At the PBE level, a (112̄0)-oriented surface of ordered Cd₀.₅Zn₀.₅O in R3m (film thickness 6.9 Å) shows a conduction band minimum below the vacuum level of 4.84 eV.

At the PBE level, a (101̄0)-oriented surface of hexagonal InGaO₃ (film thickness 8.6 Å) shows a conduction band minimum below the vacuum level of 4.83 eV.

At the PBE level, the (010) surface of In3GaP2As2 in Cm (4.2 Å film) shows a conduction band minimum below the vacuum level of 3.66 eV.

According to r2SCAN+D3(BJ), a (110)-oriented surface of AlAs (film thickness 6.0 Å) has a conduction band minimum below the vacuum level of 4.96 eV. As measured, AlAs (F-43m) has an electron affinity of 3.5 eV (300 K).

According to PBEsol, a (100)-oriented surface of SiC in C2/m (film thickness 14.9 Å) has a conduction band minimum below the vacuum level of 3.80 eV. Measurements on SiC (α (hexagonal), P63mc) find an electron affinity of 3.3 eV.

At the r2SCAN+D3(BJ) level, a 2D form of ordered InSe₀.₅S₀.₅ in R3m (4 layers thick) (remark: doubtful) shows a conduction band minimum below the vacuum level of 4.94 eV.

According to PBEsol, a (112̄0)-oriented surface of ordered AlP₀.₅Sb₀.₅ in P3m1 (film thickness 6.1 Å) has a conduction band minimum below the vacuum level of 4.64 eV.

At the HSE06@PBE level, the (11-20) surface of Pb2SeTe in R-3m (8.9 Å film) shows a conduction band minimum below the vacuum level of 3.60 eV.